Simulation summary

Task: estimate the rVV10 result for a neutral Sn-on-S antisite (site 8 of 8) in Hf2TiSnS8 (P3m1) (36-atom cell, from the pure elements).
Answer: formation enthalpy 3.6 eV

Q: What does HSE06 give for a neutral Pt interstitial in Zr3Pt4Si4 (Immm) (33-atom cell, from the pure elements) (remark: doubtful: it includes the strain energy of another functional's geometry)?
A: The formation enthalpy is 2.2 eV.

Task: estimate the GAM result for a neutral Si vacancy (4-fold site) in Ti2PtNiSi2 (R3m) (24-atom cell, from the pure elements).
Answer: formation enthalpy 3.3 eV

Task: estimate the HSE06 result for a neutral rhodium-on-gallium antisite defect (5-fold site) in ordered LaRh2Ga1.5Al0.5 (No. 115) (30-atom host supercell, chemical potentials taken from the elemental phases) (remark: doubtful: it includes the strain energy of another functional's geometry).
Answer: formation enthalpy 1.7 eV

Q: What does HSE06 give for a neutral scandium-on-aluminum antisite defect in ordered Sc0.4Ga0.2Al0.4N (No. 166) (40-atom host supercell, chemical potentials taken from the elemental phases) (remark: doubtful: it includes the strain energy of another functional's geometry)?
A: The formation enthalpy is -1.4 eV.

Task: estimate the PBEsol result for the neutral titanium vacancy (site 2 of 3) in Ti7MoC4 (No. 160) (24-atom host supercell, chemical potentials taken from the elemental phases).
Answer: formation enthalpy 4.6 eV

Task: estimate the PBEsol result for a neutral yttrium-on-ruthenium antisite defect in KYRuH6 (No. 216) (72-atom host supercell, chemical potentials taken from the elemental phases).
Answer: formation enthalpy 2.7 eV

Q: What does BLYP give for the neutral aluminum vacancy (next to 6 Al, 2 Mo, 2 Ni and 2 Ti) in TiMoNi2Al4 (No. 25) (32-atom host supercell, chemical potentials taken from the elemental phases) (remark: doubtful: it includes the strain energy of another functional's geometry)?
A: The formation enthalpy is 1.0 eV.

Q: What does rVV10 give for a neutral sulfur-on-lead antisite defect in PbN2S2 (No. 19) (40-atom host supercell, chemical potentials taken from the elemental phases)?
A: The formation enthalpy is 2.5 eV.

Task: estimate the PET-OMAD-S (machine-learned potential) result for the neutral silicon vacancy in Ca5Si2Bi (No. 69) (32-atom host supercell, chemical potentials taken from the elemental phases).
Answer: formation enthalpy 2.0 eV

Task: estimate the HSE06 result for the neutral silicon vacancy (site 3 of 7) in Sn3Ge2Si7 (No. 8) (36-atom host supercell, chemical potentials taken from the elemental phases) (remark: doubtful: it includes the strain energy of another functional's geometry).
Answer: formation enthalpy 0.5 eV

Q: What does HSE06 give for the neutral selenium vacancy (next to 1 Cd and 3 Hg) in ordered Cd0.6Hg0.4Se0.4Te0.6 (No. 8) (30-atom host supercell, chemical potentials taken from the elemental phases) (remark: doubtful: it includes the strain energy of another functional's geometry)?
A: The formation enthalpy is 1.7 eV.

Q: What does PBEsol give for a neutral Ba interstitial in BaIrZnIn (R3m) (32-atom cell, from the pure elements)?
A: The formation enthalpy is 1.0 eV.

Task: estimate the HSE06 result for neutral carbon at an interstitial site in Pd13Cu3 (No. 38) (32-atom cell, Pd-rich growth conditions) (remark: doubtful: it includes the strain energy of another functional's geometry).
Answer: formation enthalpy 0.0 eV

Q: What does HSE06 give for the neutral calcium vacancy in CaCoGa4 (No. 11) (24-atom host supercell, chemical potentials taken from the elemental phases) (remark: doubtful: it includes the strain energy of another functional's geometry)?
A: The formation enthalpy is 2.8 eV.

Q: What does HSE06 give for a neutral germanium interstitial in ordered Cd2Sn0.5Ge0.5O4 (No. 12) (28-atom host supercell, chemical potentials taken from the elemental phases) (remark: doubtful: it includes the strain energy of another functional's geometry)?
A: The formation enthalpy is 2.1 eV.

Task: estimate the r2SCAN result for the neutral arsenic vacancy in GaBAs2 (No. 122) (64-atom host supercell, chemical potentials taken from the elemental phases).
Answer: formation enthalpy 3.7 eV

Q: What does PBEsol give for a neutral Cd vacancy (site 2 of 4) in MgCd4Hg3S8 (P3m1) (48-atom cell, from the pure elements) (remark: doubtful)?
A: The formation enthalpy is 3.8 eV.

Q: What does PBEsol give for a neutral Au vacancy (14-fold site) in Ca4Au3Sb (I4/mmm) (32-atom cell, from the pure elements)?
A: The formation enthalpy is 1.0 eV.

Task: estimate the MACE-MPA-0 (machine-learned potential) result for the neutral calcium vacancy in CaLaNi4In2 (No. 25) (32-atom host supercell, chemical potentials taken from the elemental phases).
Answer: formation enthalpy 2.2 eV

Q: What does N12 give for a neutral yttrium interstitial in Y8Ni (No. 189) (27-atom cell, Ni-rich growth conditions) (remark: doubtful: it includes the strain energy of another functional's geometry)?
A: The formation enthalpy is 1.5 eV.

Q: What does rVV10 give for the neutral calcium vacancy in CaTlTeI (No. 160) (28-atom host supercell, chemical potentials taken from the elemental phases) (remark: doubtful)?
A: The formation enthalpy is 4.9 eV.

Task: estimate the PBEsol result for the neutral phosphorus vacancy (site 2 of 3) in Al6N2P3As (No. 8) (36-atom host supercell, chemical potentials taken from the elemental phases).
Answer: formation enthalpy 2.9 eV

Task: estimate the N12 result for a neutral iron-on-palladium antisite defect (next to 12 Pd) in FePd7 (No. 225) (32-atom cell, Fe-rich growth conditions) (remark: doubtful: it includes the strain energy of another functional's geometry).
Answer: formation enthalpy -0.5 eV

Q: What does LDA give for a neutral tin interstitial in ZnIn2SnO6 (No. 146) (40-atom host supercell, chemical potentials taken from the elemental phases) (remark: doubtful: it includes the strain energy of another functional's geometry)?
A: The formation enthalpy is 5.2 eV.

Q: What does optPBE-vdW give for the neutral selenium vacancy (site 4 of 5) in a sheet of Zr4SnSe10 (30-atom host supercell, chemical potentials taken from the elemental phases) (remark: doubtful: it includes the strain energy of another functional's geometry)?
A: The formation enthalpy is 0.8 eV.

Q: What does PBEsol give for a neutral Ag-on-Sc antisite (4-fold site) in Sc6AgTe2 (P-62m) (27-atom cell, from the pure elements)?
A: The formation enthalpy is 0.6 eV.

Task: estimate the MACE-MPA-0 (machine-learned potential) result for the neutral platinum vacancy (next to 2 S, 3 Se and 1 Te) in ordered PtS0.4Se1.2Te0.4 (No. 8) (30-atom host supercell, chemical potentials taken from the elemental phases) (remark: doubtful: it includes the strain energy of another functional's geometry).
Answer: formation enthalpy 1.9 eV

Task: estimate the r²SCAN+D3(BJ) result for a neutral Sn-on-Mo antisite in MoSn5 (I4/mcm) (24-atom cell, Mo-rich).
Answer: formation enthalpy 3.0 eV

Task: estimate the rev-vdW-DF2 result for a neutral germanium-on-silicon antisite defect (next to 3 Ge, 2 Si, 2 V and 3 W) in VWGeSi3 (No. 38) (36-atom host supercell, chemical potentials taken from the elemental phases) (remark: doubtful: it includes the strain energy of another functional's geometry).
Answer: formation enthalpy 0.8 eV

Q: What does optPBE-vdW give for neutral nitrogen at an interstitial site in Ti6CSb2 (No. 189) (27-atom host supercell, chemical potentials taken from the elemental phases) (remark: doubtful: it includes the strain energy of another functional's geometry)?
A: The formation enthalpy is -1.6 eV.

Task: estimate the MACE-MPA-0+D3(BJ) (machine-learned potential) result for a neutral Y vacancy in YTaO4 (Pmn21) (24-atom cell, from the pure elements).
Answer: formation enthalpy 13.0 eV